At the LAK on r2SCAN geometries level, an O atom (bonded to 1 In and 3 Zn; 3.92 Å from the defect) at an O vacancy (charge 0; the missing O was bonded to 1 In and 3 Zn; nearest metals Zn at 1.7 Å, Zn at 1.9 Å, Zn at 2.0 Å, In at 2.6 Å and Zn at 3.1 Å) in In-Zn-O in the amorphous phase (In:Zn at. ratio 1:5) (remark: such values missed their lab check; a learned potential made the glass; it may ionize in a larger cell) shows a C_Q(¹⁷O) of -2.01 MHz.
According to PBEsol, a cluster of 2 Rh atoms on the bare IrO2(110) surface (without surface reaction) (remark: the same calculation in r2SCAN+rVV10 missed its lab check; may include a change of the surface itself; the thin slab distorts) has an energy change on going from the flat-lying to the heaped or upright form of 3.61 eV.
According to B2GP-PLYP-D3(BJ)//ωB97X-D3(BJ), the gas-phase ion-pair formation e⁻ + NbCl4(OiPr) → NbCl4⁻ + OiPr⁺ (rearranged) + e⁻ (remark: not checked against measurements) has an E_th (thermochemical, 0 K) of 6.76 eV.
At the PBEsol on r2SCAN+rVV10 geometries level, perovskite BaTiO3 with 1 Zn for Ti and 2 La for Ba in 8 formula units (lowest arrangement found, stress-free, space group Cm, pseudocubic axes a ≤ b ≤ c) (remark: not checked against measurements) shows a mean O Born charge Z* parallel to a of -3.08 e, an average Born effective charge of O along the b axis of -2.95 e and a ⟨Z*_cc⟩ of O of -2.95 e.
According to LAK on r2SCAN geometries, an O atom (bonded to 3 In; 2.87 Å from the defect) at an O vacancy (charge +2; the missing O was bonded to 4 In and 1 Zn; nearest metals In at 2.3 Å, In at 2.3 Å, Zn at 2.4 Å, In at 2.4 Å and In at 2.5 Å) in amorphous In-Zn oxide (In:Zn = 2:1) (remark: such values missed their lab check; a learned potential made the glass; the sign means little, as η is near 1) has a C_Q(¹⁷O) of 5.56 MHz.
According to RPBE//rev-vdW-DF2, the reaction SiH3Cl* → SiH2Cl* + H* on Si-terminated IrSi(011) (axes b < a < c) precovered with 4.4 PF3 per nm² (lateral cell area: 1.57 nm²) has an E_TS − E(separately adsorbed products) of 0.50 eV and an E_TS(covered) − E_TS(clean), both relative to the gas phase of 0.68 eV.
According to binary-encounter-Bethe (BEB) theory on G0W0 levels//ωB97X-D3(BJ), gaseous InO2 (name: indium dioxide) (remark: not checked against measurements) has a 70 eV total electron ionisation (EI) cross-section of 7.58 Å², a 100 eV total electron ionisation (EI) cross-section of 7.72 Å², a 200 eV total electron ionisation (EI) cross-section of 6.70 Å², a 500 eV total electron ionisation (EI) cross-section of 4.29 Å² and a 1000 eV total electron ionisation (EI) cross-section of 2.70 Å².
According to optB88-vdW//rev-vdW-DF2, the reaction Ir(MeCp)* + O* → Ir(cyclo[C(CH2)CHCHCHCH])* + OH* on Ir(100) (remark: this method puts whole depositions too far uphill; an adsorbate's ring lies on the surface, and has nearly left its metal) has a reaction energy E_rxn, non-interacting separate adsorbates of -0.42 eV.
At the LC-ωPBE-D3(BJ)/SMD//B3LYP-D4 level, the aqueous cleavage of the Si-O bond of Si(OH)3-OAl(OH)2(H2O) (a cluster model of a silicate of Al) by water (3 further explicit waters, in pure water, associative path) (remark: this method missed its lab check; includes the metal's uptake of water; the metal may hold too few waters; forms with a further bridge, which can be much lower, were left out) shows a free energy of the hydrogen-transfer transition state TS2 with respect to the isolated reactants at 25 °C of 50.6 kJ mol⁻¹.
At the RPBE level, Ni at the fcc Cu Σ19(331)[1-10] symmetric tilt grain boundary (1 solute atom per 1.11 nm²) (remark: the same calculation in r2SCAN missed its lab check) shows a lowest segregation energy, referenced to a substitutional site in bulk Cu (negative values favour segregation) of -0.04 eV.
At the PBEsol ΔSCF on r2SCAN geometries level, a Hf atom (bonded to 6 O at 2.05 to 2.37 Å and 1 N at 2.09 Å; bonded to the added N; 2.8 Å into the orthorhombic Hf0.5Zr0.5O2 from the electrode's outer plane that the polarization points towards) at interstitial N (1.5 Å outside the electrode's outer plane that the polarization points towards) in a stack of o-phase Hf0.5Zr0.5O2 MIM stack (TiN(111) electrodes, O excess of 5.6 atoms nm⁻²) (remark: atoms' shifts narrowly missed their lab check; one small model of the interface; the oxide has a head-to-head domain wall; includes a wider rearrangement of the stack; without the defect, a final state screened by an electron from the metal, up to 1 eV under the poorly screened one; a final state screened by an electron from the metal, up to 1 eV under the poorly screened one; the frozen core made Hf's shifts 21% too large in test molecules) shows a Hf 4f CLS vs. the same atom with the defect absent of -0.44 eV, a contribution of initial-state effects to the hafnium 4f XPS shift compared with the same atom without the defect of -0.49 eV and a screening part of the defect-induced Hf 4f core-level shift (same atom, with vs. without the defect) of 0.05 eV.
At the HSE06 level, the Ga–vacancy pair in diamond-cubic Ge (at the measured lattice, charge -2, spin 1/2, about Cs symmetry, nucleus: Ge with 4 Ge at 2.45 to 2.47 Å, 4.3 Å from the atom with the most spin, mean of 2 alike) (remark: probably depends on the cell's size; sensitive to the k-mesh) shows an atomic spin population (Voronoi partitioning) of 0.034 electrons, a s contribution to the site's PAW-sphere spin magnetisation of 0.002 electrons, a p-orbital spin population in the atom's PAW sphere of 0.019 electrons and a d-orbital spin population in the atom's PAW sphere of 0.001 electrons.